DFT results

With DFT (PBEsol), we obtain for Nb6Fe7 in R-3m a volumetric mass density of 8.979 g/cm³, a mean distance to the closest neighbouring atom of 2.530 Å, a unit-cell edge length a of 4.804 Å, a lattice constant c of 26.32 Å and an average distance between Nb and its 14 nearest neighbours of 2.842 Å.